{"compound": "RhTeBr", "space_group": "R3m", "method": "r²SCAN+rVV10", "directional harmonic mean hole mass ⟨1/mh*⟩⁻¹ [m_0]": 1.554, "GH [GPa]": 17.23, "Hill Young's modulus EH [GPa]": 44.22, "single-crystal elastic constant C11 [GPa]": 95.63, "single-crystal elastic constant C12 [GPa]": 37.06, "single-crystal elastic constant C13 [GPa]": 14.38}
{"compound": "BaSbSe2F", "space_group": "P21/c", "system": "sheet, 1 layer", "method": "rVV10", "remark": "doubtful", "directional harmonic mean hole mass ⟨1/mh*⟩⁻¹ [m_0]": 0.615}
{"compound": "SrPb4Se5", "space_group": "Immm", "method": "r2SCAN", "directional harmonic mean hole mass ⟨1/mh*⟩⁻¹ [m_0]": 0.216}
{"compound": "PbRuO3", "space_group": "P2_1/m", "method": "SCAN+rVV10", "directional harmonic mean hole mass ⟨1/mh*⟩⁻¹ [m_0]": 0.580}
{"compound": "Na3Cu3P2Se7S", "space_group": "P1", "method": "PBEsol+D3", "remark": "doubtful", "directional harmonic mean hole mass ⟨1/mh*⟩⁻¹ [m_0]": 1.016}
{"compound": "Al2AsSb", "space_group": "Fdd2", "method": "rSCAN", "directional harmonic mean hole mass ⟨1/mh*⟩⁻¹ [m_0]": 0.271}
{"compound": "orthorhombic perovskite MgTiO3", "space_group": "Pnma", "method": "HSE06", "directional harmonic mean hole mass ⟨1/mh*⟩⁻¹ [m_0]": 0.721}
{"compound": "LiBa2CuP2", "space_group": "P-6m2", "method": "WC", "directional harmonic mean hole mass ⟨1/mh*⟩⁻¹ [m_0]": 0.189}
{"compound": "aluminum oxychloride", "space_group": "Pca2_1", "method": "r²SCAN+D3(BJ)", "directional harmonic mean hole mass ⟨1/mh*⟩⁻¹ [m_0]": 1.616}
{"compound": "germanium selenide", "space_group": "R-3m", "system": "2D form, 3 monolayers", "method": "r²SCAN+rVV10", "directional harmonic mean hole mass ⟨1/mh*⟩⁻¹ [m_0]": 0.286}
{"compound": "Li2BaGeO4", "space_group": "I-42m", "method": "r2SCAN", "remark": "doubtful", "directional harmonic mean hole mass ⟨1/mh*⟩⁻¹ [m_0]": 1.240}
{"compound": "IrPTe", "space_group": "Pca2_1", "method": "LDA", "directional harmonic mean hole mass ⟨1/mh*⟩⁻¹ [m_0]": 0.432}
{"compound": "Sb2Si2O7", "space_group": "C2/m", "method": "PBEsol", "remark": "doubtful: it relaxed to a cell whose proportions differ from the given one's by over 8%", "directional harmonic mean hole mass ⟨1/mh*⟩⁻¹ [m_0]": 1.083, "highest Γ-point phonon frequency of the simulation cell [cm^-1]": 1039}
{"compound": "K4ICl3", "space_group": "Pm-3m", "method": "PBEsol", "directional harmonic mean hole mass ⟨1/mh*⟩⁻¹ [m_0]": 1.231, "GH [GPa]": 8.43, "Hill Young's modulus EH [GPa]": 21.49, "highest Γ-point phonon frequency of the simulation cell [cm^-1]": 177.4, "ΔH_mix relative to KCl (Fm-3m) and KI (Fm-3m) [meV per atom]": 44.85, "polycrystalline Poisson's ratio ν (Hill average)": 0.274}
{"compound": "Bi5SbSe3Te6", "space_group": "Cm", "method": "r²SCAN+D3(BJ)", "directional harmonic mean hole mass ⟨1/mh*⟩⁻¹ [m_0]": 0.246}
{"compound": "Na2GaBO4", "space_group": "I-4", "method": "PBEsol", "directional harmonic mean hole mass ⟨1/mh*⟩⁻¹ [m_0]": 2.686, "GH [GPa]": 48.88, "Hill Young's modulus EH [GPa]": 126.5, "single-crystal elastic constant C11 [GPa]": 214.7, "single-crystal elastic constant C12 [GPa]": 47.86, "single-crystal elastic constant C13 [GPa]": 85.18}
{"compound": "Ag2TeI4", "space_group": "I4/m", "method": "LDA", "remark": "doubtful", "directional harmonic mean hole mass ⟨1/mh*⟩⁻¹ [m_0]": 2.813}
{"compound": "Al5PSb4", "space_group": "R3m", "method": "r2SCAN", "directional harmonic mean hole mass ⟨1/mh*⟩⁻¹ [m_0]": 0.231}
{"compound": "Ag3CdHg2P3S12", "space_group": "C2", "method": "PBEsol", "remark": "doubtful", "directional harmonic mean hole mass ⟨1/mh*⟩⁻¹ [m_0]": 0.708}
{"compound": "Pb6S5Te", "space_group": "C2/m", "method": "r2SCAN", "remark": "doubtful", "directional harmonic mean hole mass ⟨1/mh*⟩⁻¹ [m_0]": 0.148}
{"compound": "MgCd4S5", "space_group": "I-4m2", "method": "PBEsol+D3(BJ)", "directional harmonic mean hole mass ⟨1/mh*⟩⁻¹ [m_0]": 0.373}
{"compound": "Mn3PtS8", "space_group": "R-3m", "system": "2D form, layer count 1", "method": "HISS", "directional harmonic mean hole mass ⟨1/mh*⟩⁻¹ [m_0]": 0.483, "maximum spin magnetic moment on a single atom [μ_B]": 3.543}
{"compound": "CaPbMo2O8", "space_group": "I-4", "method": "r2SCAN", "directional harmonic mean hole mass ⟨1/mh*⟩⁻¹ [m_0]": 1.865, "GH [GPa]": 33.59, "Hill Young's modulus EH [GPa]": 88.29, "ΔH_mix relative to CaMoO4 (I41/a) and PbMoO4 (I41/a) [meV per atom]": 10.12, "polycrystalline Poisson's ratio ν (Hill average)": 0.314, "vL (polycrystal) [km/s]": 4.707}
{"compound": "MgBePb2P4", "space_group": "I-4", "method": "PBEsol", "remark": "doubtful: the gap is so narrow that the bands may be inverted", "directional harmonic mean hole mass ⟨1/mh*⟩⁻¹ [m_0]": 0.110}
{"compound": "MgSnGe2O6", "space_group": "R3", "method": "rVV10", "directional harmonic mean hole mass ⟨1/mh*⟩⁻¹ [m_0]": 0.637, "GH [GPa]": 41.84, "Hill Young's modulus EH [GPa]": 103.1, "single-crystal elastic constant C11 [GPa]": 233.7, "single-crystal elastic constant C12 [GPa]": 77.62, "single-crystal elastic constant C13 [GPa]": 14.96}
{"compound": "Bi2S2Te", "space_group": "R3m", "method": "r²SCAN+D3(BJ)", "directional harmonic mean hole mass ⟨1/mh*⟩⁻¹ [m_0]": 0.662}
{"compound": "AgZnCdTlS4", "space_group": "I-4", "method": "SOGGA", "directional harmonic mean hole mass ⟨1/mh*⟩⁻¹ [m_0]": 0.146, "highest Γ-point phonon frequency of the simulation cell [cm^-1]": 305.2}
{"compound": "Ag6AsPS6", "space_group": "R3", "method": "LDA", "directional harmonic mean hole mass ⟨1/mh*⟩⁻¹ [m_0]": 0.581}
{"compound": "silicon disulfide", "space_group": "P4_2/nmc", "method": "rev-vdW-DF2", "directional harmonic mean hole mass ⟨1/mh*⟩⁻¹ [m_0]": 0.923, "GH [GPa]": 21.10, "Hill Young's modulus EH [GPa]": 52.99, "single-crystal elastic constant C11 [GPa]": 176.5, "single-crystal elastic constant C12 [GPa]": -7.37, "single-crystal elastic constant C13 [GPa]": 11.04}
{"compound": "Ga2Al3SbP4", "space_group": "Cm", "method": "r2SCAN", "directional harmonic mean hole mass ⟨1/mh*⟩⁻¹ [m_0]": 0.313, "ΔH_mix relative to Ga2Al3Sb5 (Cm) and Ga2Al3P5 (Cm) [meV per atom]": 22.95}
{"compound": "Cs2Se3", "space_group": "Cmc2_1", "method": "mBJ", "directional harmonic mean hole mass ⟨1/mh*⟩⁻¹ [m_0]": 3.625}
{"compound": "H4NI", "space_group": "P4/nmm", "method": "r²SCAN+SOC", "remark": "doubtful", "directional harmonic mean hole mass ⟨1/mh*⟩⁻¹ [m_0]": 0.951}